{"compound": "orthorhombic Ta5TiW6", "space_group": "Immm", "method": "DFT-PBEsol", "θ_D from elastic constants [K]": 275.1}
{"compound": "ScPd5Si", "space_group": "P4/mmm", "system": "Pb substituting for Si, 1 in 4", "method": "BEEF-vdW", "remark": "doubtful: it includes the strain energy of another functional's geometry", "ΔE_sub [eV]": 2.6}
{"compound": "tetragonal GaGeIr2La(100) surface", "space_group": "P4/nmm", "system": "film 12.6 angstroms in thickness", "method": "r2SCAN+D3(BJ)", "remark": "doubtful: it includes the strain energy of another functional's geometry", "surface energy [J m-2]": 1.7}
{"compound": "rhombohedral MgO3Zr", "space_group": "R-3", "method": "DD-RSH-CAM", "calculated widest gap in the density of states around E_F [eV]": 7.852, "calculated ε(lowest unoccupied) − ε(highest occupied) [eV]": 7.852}
{"compound": "tetragonal CuPbTe2", "space_group": "P4/nmm", "method": "DFT (r2SCAN)", "unit-cell parameter a [Å]": 4.786, "unit-cell parameter c [Å]": 10.23, "calculated density [g/cm³]": 7.455, "⟨d_NN⟩ [Å]": 2.739, "mean Pb–neighbor distance (14 nearest neighbors) [Å]": 3.889}
{"compound": "trigonal Cd3HgMg2Te6", "space_group": "P3m1", "system": "indium incorporated on the mercury sublattice, site fraction 1/4", "method": "r2SCAN+rVV10", "remark": "doubtful: the moment doesn't fit the electron count, so bands are partly filled on this k-mesh", "total spin magnetic moment of the cell [μB]": 0.618, "highest spin magnetic moment among all atomic sites [μB]": 0.121}
{"compound": "TaAs", "space_group": "I41md", "system": "Si substituting for As, 1 in 18", "method": "DFT-PBEsol", "remark": "doubtful", "ΔE_sub [eV]": 0.6}
{"compound": "TiVMo2O10", "space_group": "P4", "system": "Ta substituting for Mo, 1 in 4", "method": "DFT (r2SCAN)", "unit-cell parameter a [Å]": 6.719, "unit-cell parameter c [Å]": 4.086, "mean dopant–neighbour distance over the 4 closest atoms [Å]": 1.850, "ΔV_atom/V_atom [%]": 0.583}
{"compound": "tetragonal Co2Ni(001) surface", "space_group": "I4_1/amd", "system": "film 15.5 angstroms in thickness", "method": "DFT (r2SCAN)", "remark": "doubtful: it includes the strain energy of another functional's geometry", "surface energy [J m-2]": 2.4}
{"compound": "monoclinic S2Se2VW", "space_group": "Pm", "system": "neutral vanadium-on-tungsten antisite (site 2 of 2), 24-atom supercell, referenced to the pure elements", "method": "PET-OMat-S (machine-learned potential)", "remark": "doubtful: it includes the strain energy of another functional's geometry", "formation energy [eV]": -0.4}
{"compound": "Zr2CoGa3", "space_group": "P63/mmc", "system": "(10-10) surface, 4.5 Å film", "method": "hybrid DFT (HSE06)", "remark": "doubtful", "spin polarisation near the Fermi level [%]": -20.64}
{"compound": "Ti2GeO6", "space_group": "P42/mnm", "system": "(001) surface, 17.6 Å film", "method": "DFT-PBEsol", "ionisation energy [eV]": 5.9}